Ga2Nd2O7Sr (space group P21/c) by r2SCAN => V/N 15 A^3/atom
Co2HfSi2 (space group I4/mmm) by r2SCAN => rms group velocity of electrons at the Fermi energy 5.04 10⁵ m/s, ω_p,a 3.77 eV, plasma frequency for light polarized along b 3.77 eV, intraband plasma frequency for c-axis polarisation 5.68 eV
ordered La2FeGa0.5Al0.5O6 (space group R32) by HSE06 => heat of formation -2.9 eV/atom
CsN30Y30 (space group C2/m) by r2SCAN+rVV10 => density 5.80 g/cm³, formation energy with respect to competing phases 69 meV/atom, atomisation energy per atom 6.44 eV/atom, DOS at E_F 0.08 per eV per atom
O6TeW (space group R-3) by HSE06 => calculated bandgap 3.5 eV
KBa2Sr2Ca2H5S4 (space group Ccce) by r2SCAN => calculated direct band gap 2.70 eV
CaHgMo2O8 (space group P2/c) by r2SCAN+rVV10 => magnetic moment 0.0 μB/atom
ordered Cs2Mg0.75Cd2.25TeS3 (space group Pc) by HSE06 => calculated direct band gap 3.06 eV
HfO4Th (space group I41/a) by HSE06 => calculated direct band gap 6.65 eV, calculated band gap in the presence of spin-orbit coupling 6.48 eV
INiSiSm2 (space group P-6m2) by r2SCAN (remark: 4f moments left out; the magnetic order is undecided) => magnetic moment 0.2 μB/atom
FeGe8Ni7O48Te8 (space group P-3) by r2SCAN+U => V/N 11 A^3/atom
In4N9W6 (space group P-6m2) by r2SCAN+rVV10 => Wulff-averaged surface energy 1.24 J/m^2, fraction of the Wulff shape covered by the predominant {hkl} family 63 %, equilibrium crystal shape (ECS) flatness 3.52, equilibrium crystal shape (ECS) elongation 1, Wadell sphericity of the Wulff polyhedron 0.71, 5 nm particle formation energy -0.319 eV/atom
B3Be2Cu3Te8 (space group P-4) by r2SCAN+rVV10 => V/N 22 A^3/atom
BaC6Sc6Zr3 (space group C2/m) by r2SCAN (remark: the magnetic order is undecided) => magnetic moment 0.1 μB/atom
B2Ba2O5 (space group P-1) by PBEsol => calculated bandgap 4.0 eV
B2BiGaO6 (space group C2) by r2SCAN+rVV10 => V/N 12 A^3/atom
BaS5Si2 (space group R-3c) by r2SCAN => V/N 25 A^3/atom
BiGd3O6 (space group P-3m1) by r2SCAN => G-modulus 40 GPa, Young's modulus (Y) 109 GPa
Ta2VSnC2S2 (space group R-3m) by r2SCAN => compression modulus 128 GPa
C14Cs3 (space group C2/m) by r2SCAN+rVV10 => magnetic moment 0.0 μB/atom
Cd15Zn16AlPTe31 (space group Cm) by HSEsol => magnetic moment 0.0 μB/atom
Nd7O24Ru8Th (space group Pm), V(O)^0 by r2SCAN (remark: 4f moments left out) => change in total cell magnetization due to one vacancy 0.00 μB
O4TeZn (space group P21/c) by an optimally tuned hybrid with spin-orbit coupling => calculated bandgap 3.2 eV
NiZn3 (space group Pm-3m), (111) surface, no spin by r2SCAN => surface energy per unit area 1.1 J/m^2